First-principles data

Within r2SCAN+D3(BJ), BSeCl [Amm2, no. 38] ([010] axis strained uniaxially by +2%) is found to have an average volume per atom of 25 Å3/atom.